DFT results

| formula | space group | case | functional | remark | result |
|---|---|---|---|---|---|
| tetragonal (P42/nmc) Hf0.5Zr0.5O2:Er with Er at a cation-site fraction of 12.5% and compensating V_O at an O-site fraction of 3.12% | - | stress-free, one quasi-random Hf14Zr14Er4O62 cell | DFT (PBEsol) | not checked against measurements | pseudocubic lattice parameter, shortest axis 5.098 Å; intermediate pseudo-cubic cell parameter 5.114 Å; longest edge of the pseudocubic cell 5.119 Å |
| adlayer of Me-amd on Al-terminated θ-CuAl2(001) | - | 1.83 nm² cell, Me-amd: N,N'-dimethylacetamidinate | r2SCAN+rVV10//rev-vdW-DF2 | not checked against measurements | coverage-dependent average formation energy per adsorbate, θ = 3.8 nm⁻², relative to CH4, NH3 and H2 in the gas phase 3.61 eV |
| aqueous conversion of [Mn(OH)2(H2O)3] (distorted trigonal bipyramidal, sextet) to [Mn(OH)2(H2O)2] (tetrahedral, sextet) | - | balanced by liquid water | r2SCAN-D4/SMD//B3LYP-D4 with no outer waters | not checked against measurements | standard Gibbs free energy change at 25 °C 3.2 kJ/mol |
| amorphous SiO2 with 4.1 OH/nm² | - | band of the antisymmetric Si-C stretch of CH3 bonded to Si (mixed with the rock of CH3 bonded to Si; skeletal bend at Si bonded to two C, N and O; one mode per cell) at the reacting site before the step O-H* + O-SiMe2(NMe2)* → (O)2SiMe2* + HNMe2 (earlier: SiMe2(NMe2)2 binds at O-H and loses NMe2 as HNMe2), 1.5 nm² cell | rev-vdW-DF2 | one small patch, and a learned potential made the glass | mean bond distance of the stretching bonds 1.863 Å |
| W (110), bare | - | reaction Mo(CO)6 → Mo(CO)5* + CO* at a full inhibitor layer of trichloro(propyl)silane (bound by Si(nPr)Cl3 → SiC3H7* + 3 Cl*; 1.3 per nm²), 1.48 nm² cell | r2SCAN+rVV10 | an unconfirmed saddle; the inhibitors move aside, over an unknown barrier | d(Mo–C) of the reacting pair at the TS 3.16 Å; d(Mo–W) of the reacting pair at the TS 3.13 Å; d(C–W) of the reacting pair at the TS 2.52 Å |
| monoclinic (P21/c) Hf0.5Zr0.5O2 with W on 6.25% of the cation sites and compensating vacancies on 3.12% of the cation sites | - | stress-free, one quasi-random Zr15Hf14W2O64 cell | HSE06 on r2SCAN+rVV10 geometries | not checked against measurements | relative energy (polar Pca2_1 phase = 0) -57.9 meV per formula unit |
| amorphous SiO2 on rutile SnO2(101) | - | O atom (bonded to 3 Sn at 2.04 to 2.11 Å; 5.7 Å into the rutile SnO2 from the interface) in a stack | PBEsol ΔSCF on HSE06 geometries | atoms' shifts narrowly missed their lab check; one small model of the interface | core-level O 1s binding-energy shift (relative to the mean line inside the rutile SnO2) -0.19 eV; initial-state part of the O 1s shift (relative to the mean line inside the rutile SnO2) -0.18 eV; final-state (screening) part of the O 1s shift (relative to the mean line inside the rutile SnO2) -0.01 eV |
| amorphous In-Ga-Zn oxide (In:Ga:Zn = 1:3:2) | - | mean spectrum of 8 random O atoms, defect-free, quenched sample 1, 1 eV broadening, energy scale calibrated to ZnO's measured peak | r2SCAN with a full core hole | not checked against measurements; a learned potential made the glass | O K-edge XAS peak cross-section (1st of 2 peaks) 1.05 Mb; σ_abs at O K-edge peak 2 of 2 0.62 Mb |
| the gas-phase dissociative electron attachment e⁻ + ZrCl2(OiPr) → ZrCl2⁻ + OiPr | - | - | ωB97M-V//ωB97X-D3(BJ) | not checked against measurements | thermochemical reaction threshold ΔE(0 K) 3.78 eV |
| bare (0001)-oriented ruthenium surface | - | Zr atom (bonded to 4 Cl, and to Ru of the surface) of intact adsorbed ZrCl4, coverage 0.99 per nm² | r2SCAN ΔSCF on r2SCAN+rVV10 geometries | not checked against measurements; less sure for a transition metal in a compound | Zr 3d5/2 CLS relative to Zr coordinated to 4 Cl in an isolated ZrCl4 molecule, with the pre-adsorption surface work function added -4.18 eV; zirconium 3d5/2 chemical shift (initial-state part, relative to zirconium bonded to 4 Cl in ZrCl4 vapour, after adding the work function of the surface without adsorbates) -0.92 eV; screening contribution to the Zr 3d5/2 binding energy shift with respect to Zr bound to 4 Cl in gaseous ZrCl4, with the work function of the adsorbate-free surface added -3.26 eV |
| silicon (001) (clean, 2x1 reconstruction) | - | band of the Si-H stretch of SiH bonded to three Si (one mode per cell) at the reacting site after the step BH3(g) → BH2* + H* (at the two atoms of one dimer (bare Si and bare Si)), 2.4 nm² cell | rev-vdW-DF2 | the product may have lower forms | ω_harm 2053 cm⁻¹ |
| aqueous cleavage of the Si-O bond of SiF3-OPO(OH)2 (a cluster model of phosphosilicate glass) by F⁻ | - | 3 further explicit waters, etchant at 1 mol/L, associative path | ωB97M-V/SMD//B3LYP-D4 | this method missed its lab check | electronic energy of the reactant complex relative to the isolated reactants -96.9 kJ/mol; electronic energy of formation of the first intermediate (adduct) from the isolated reactants -128.7 kJ/mol; electronic energy of TS2 (H transfer) relative to the separated reactants -100.7 kJ/mol; relative electronic energy of the second intermediate (adduct, separated reactants set to zero) -137.5 kJ/mol; electronic energy of the third transition state relative to the separated reactants (Si-F forms and H transfer) -122.4 kJ/mol; electronic energy change from the isolated reactants to intermediate 3 (adduct) -156.4 kJ/mol |
| clean GaN(0001)-2×2 with Ga adatoms, strained by −3.0% in its plane | - | neutral In atom on Ga's site, 0.99 nm² cell | r2SCAN+rVV10 | - | mean length of the In atom's bonds to the host (in an adatom's place) 2.63 Å; mean length of the In atom's bonds to the host (in the top atomic layer (a site that bears an adatom)) 2.31 Å; mean length of the In atom's bonds to the host (in the top atomic layer (a threefold site)) 2.15 Å; mean In–host bond length with In two atomic layers below the topmost layer 2.10 Å; mean length of the In atom's bonds to the host (in the fifth atomic layer) 2.09 Å |
| silicon dangling bond with two N neighbors and one O neighbor, near the interface between Si(001) and Si4O5N2 | - | 4.1 Å into the amorphous Si4O5N2 from interface 1, total charge 0, reaction: Si-Cl + H2O → Si-OH + HCl | RPBE + transition-state theory with a kT/h prefactor | one path at one site in one model; an end point may not be fully relaxed; not checked against measurements | log10 k_r (s⁻¹, ZPE-corrected, T = 125 °C) 1.6; log10 k_r (s⁻¹, ZPE-corrected, T = 400 °C) 6.4 |
| additional molybdenum atom in the amorphous SiO2 matrix | - | charge 0, mean over cells | PBEsol on r2SCAN geometries | not checked against measurements; a learned potential made the glass; an electronic state is unsure | migration energy barrier to a distance of 10 Å, referenced to the lowest site 2.25 eV |
| gas-phase dissociative ionization e⁻ + InEt2(hmds) → InEt(hmds) + C2H5⁺ + 2 e⁻ | - | hmds: bis(trimethylsilyl)amido | PBE0-D3(BJ)//ωB97X-D3(BJ) | not checked against measurements | thermochemical reaction threshold ΔE(0 K) 10.51 eV |
| gas-phase reaction Mg(nPr)2 → MgH(nPr) + propene | - | - | r2SCAN-D4//PBE0-D3(BJ) | not checked against measurements | enthalpy of activation at 298 K (one step) 107.5 kJ/mol |
| gaseous YCl2(SMe) | - | name: dichloro(methanethiolato)yttrium | ωB97M-V without VV10//ωB97X-D3(BJ) | - | permanent electric dipole moment 1.82 D |
| β-ZrF4 (100) surface | - | ligand transfer F* + AlCl(CH3)2 → Cl* + AlF(CH3)2, which hands Cl to a top Zr atom (originally bonded to 6 F), 1.54 nm² cell | rev-vdW-DF2//r2SCAN+rVV10 | not checked against measurements | pre-reaction adsorption energy, negative for a bound state -1.40 eV; reaction energy from the separated reactants to the separated products 0.04 eV; reaction energy from the separated reactants to the adsorbed products, before desorption -1.36 eV; product desorption energy 1.39 eV |
| SiC | P6_3mc | carbon interstitial at the 30-degree C-core basal-plane Shockley partial, 4H polytype, Burgers vector 1/3⟨1-100⟩, line along ⟨11-20⟩, glide plane (0001), core structure: glide set, with its core atoms paired along the line, one defect per 12.3 Å of line | HSE06 on r2SCAN geometries | not checked against measurements | charge transition level ε(0/-1) in the bulk, relative to the VBM 2.58 eV; charge transition level ε(-1/-2) in the bulk, relative to the VBM 2.69 eV |
| gaseous WO2(NH2)2 | - | name: diamidodioxotungsten | ωB97M-V//ωB97X-D3(BJ) | - | proportion of W 5d character in the extra electron's orbital in the optimised anion structure 65 %; proportion of O 2p character in the extra electron's orbital in the optimised anion structure 12 %; proportion of W 6s character in the extra electron's orbital in the optimised anion structure 9 %; proportion of H 1s character in the extra electron's orbital in the optimised anion structure 6 %; proportion of N 2p character in the extra electron's orbital in the optimised anion structure 4 %; root-mean-square radius of the excess electron's orbital at the optimized anion geometry 1.6 Å |
| H occupying a lattice O site in a metal/oxide/metal stack of monoclinic HfO2(010) with Mo(110) contacts and a surplus of 5.6 O atoms per nm² | - | 1.8 Å from the electrode's outer plane at interface 1, at a site bonded to 2 Hf + 1 Mo, 9.4×10¹³ per cm² | r2SCAN meta-GGA | one site in one model | Bader electrons gained by the electrode from the defect 0.45; nearest-neighbor distance of the H atom, to Mo 1.85 Å; QTAIM atomic charge of H -0.61 e |
| gaseous BMe(NMe2)2 | - | name: bis(dimethylamino)(methyl)borane | B2GP-PLYP-D3(BJ)//ωB97X-D3(BJ) | - | ionisation energy (vertical) 7.64 eV |
| gas-phase ion-pair formation e⁻ + GeCl(OEt) → GeCl⁻ + OEt⁺ (rearranged) + e⁻ | - | - | PBE0-D3(BJ)//ωB97X-D3(BJ) | not checked against measurements | thermochemical reaction threshold ΔE(0 K) 8.81 eV |